Computed values

At the HSE06 level, In2F3(110) (C2/m) (8.2 Å film) shows an EA of 3.14 eV. At the r²SCAN level, the (010) face of pucherite (bismuth vanadate) (11.9 Å film) shows a calculated lowest direct band-gap energy E_dir of 2.913 eV. At the HSE06 level, LaCa4Sr2(11-20) (P3m1) (3.9 Å film) shows a mean density of states in a window of roughly ±0.2 eV centred on EF of 1.393 states/eV per atom. According to r²SCAN+D3(BJ), a sheet of CaC12 (P6/mmm) (3 layers) has a workfunction of 3.50 eV. According to r²SCAN, a (100) surface slab of SnInAu2 (about 8 Å thick ({11-20} on the underlying hexagonal axes)) (remark: doubtful) has a mean density of states in a window of roughly ±0.2 eV centred on EF of 0.428 states/eV per atom. At the r²SCAN-L level, Hf substituting for Sc in CrB-type ScSi (Cmcm) (1 in 14) (remark: doubtful: it includes the strain energy of another functional's geometry) shows a substitution energy of 0.18 eV. At the r²SCAN+rVV10 level, a substitutional Re impurity at the Pt site (Re_Pt) in sudovikovite (platinum diselenide) (1 in 9) shows a lattice parameter a of 3.714 Å, a cell length c of 5.429 Å, an average of the 6 shortest interatomic distances from the doping site of 2.540 Å and a relative change in volume per atom of 1.463 %. At the r²SCAN level, the (100) surface of MnAg3Se4 (I-42m) (8.8 Å film) shows a surface energy of 0.30 J/m². According to PBEsol, Ni2Pt2W(001) (C2/m) (8.6 Å film) has a workfunction of 5.02 eV. According to r²SCAN+rVV10, a neutral vacancy on the Pd sublattice (V_Pd) (13-fold site) in Pd3CrTi4 (P4/mmm) (32-atom cell, from the pure elements) has a formation energy E_f of 2.45 eV. According to PBEsol+D3(BJ)+SOC, La4SiGeBr4 (P2/m) (remark: doubtful: the gap is so narrow that the bands may be inverted) has a hole conductivity effective mass (directional harmonic mean) of 0.732 m_e. At the PBEsol level, a neutral In-on-Au antisite (In_Au) in SnInAu (F-43m) (24-atom cell, from the pure elements) shows a formation energy E_f of 1.12 eV. At the r²SCAN level, Bi4SnS7 (Cm) (remark: doubtful: it includes the strain energy of another functional's geometry) shows a formation energy of -0.41 eV/atom. According to PET-OMat-S (machine-learned potential), Co2Pt2Ni3 (C2/m) has a K0 of 175 GPa. At the r²SCAN level, the (311) surface of BaBi3 (Pm-3m) (9.1 Å film) shows a workfunction of 3.20 eV. At the r²SCAN level, Ag5Au (P-62m) shows a formation energy of -0.03 eV/atom. According to rVV10, a neutral Sn-on-Cd antisite in Cd2SnBr6 (C2/m) (36-atom cell, from the pure elements) has a formation energy E_f of 0.23 eV. According to LDA, Ca substituting for Na in NaLiBa2H6 (P4/mmm) (1 in 4) (remark: doubtful: it includes the strain energy of another functional's geometry) has a substitution energy of 0.14 eV. At the r²SCAN level, Cu4Ge (I4/m) shows a lattice parameter a of 5.729 Å, a cell length c of 3.702 Å, a D_calc of 8.931 g cm⁻³, an average distance from each atom to its closest neighbor of 2.531 Å and a mean nearest-neighbour (NN) distance of germanium for a coordination number of 12 of 2.585 Å. According to r²SCAN, the (100) surface of In4AlP2Sb3 (C2) (4.9 Å film) has an ionization potential (IP) of 4.60 eV. According to r²SCAN, a substitutional Te impurity at the S site (Te_S) (site 4 of 4) in Pb6MgS7 (P-1) (1 in 14) has a substitution energy of 0.87 eV. According to v2-sregTM, Ag3Sn (P63/mmc) has a mean density of states in a window of roughly ±0.2 eV centred on EF of 0.278 states/eV per atom. At the PBEsol level, a substitutional Cu impurity at the Cd site (Cu_Cd) in ZnCdMg2Te4 (Amm2) (1 in 4) shows a calculated max. energy gap near EF of 1.237 eV and a calculated occupied-unoccupied gap of 0.000 eV. According to r²SCAN, a neutral vacancy on the Sr sublattice (V_Sr) in PtCoSr2N (P4/mmm) (30-atom cell) has a maximum displacement of a host atom from its unrelaxed position of 0.538 Å. At the MS-B86bl level, Cr23C6 (Fm-3m) shows a mean density of states in a window of roughly ±0.4 eV centred on EF of 0.789 states/eV per atom. According to PET-OMat-S+D3(BJ) (machine-learned potential), ZrPtSSe3 (Cm) has an isotropic shear modulus μ (Hill approximation) of 24.05 GPa, a VRH Young's modulus of 60.81 GPa and an isotropic Poisson ratio (VRH) of 0.264. At the r²SCAN level, a (11-20) surface slab of gadolinium diboride (about 8 Å thick, with Hf for the outermost Gd) shows a workfunction of 4.17 eV. At the rVV10 level, a two-dimensional crystal of Ti2ZrHfSe8 (C2/m) (1 layer) shows a mean density of states in a window of roughly ±0.2 eV centred on EF of 0.185 states/eV per atom. At the PBEsol level, Y substituting for Ti (12-fold site) in Ti5Se4 (I4/m) (1 in 15) shows a substitution energy of 1.47 eV. According to PBEsol+D3(BJ), sodium ozonide(110) (Imm2) (13.4 Å film) (remark: doubtful: it includes the strain energy of another functional's geometry) has a surface energy of 0.22 J/m². At the PET-OMAD-S (machine-learned potential) level, Ag3RhCa4(10-10) (R-3m) (5.8 Å film) shows a surface energy of 0.69 J/m². At the LDA level, P substituting for Te (site 1 of 5) in MgCd5SeTe5 (Pm) (1 in 10) (remark: doubtful: it includes the strain energy of another functional's geometry) shows a substitution energy of 1.39 eV.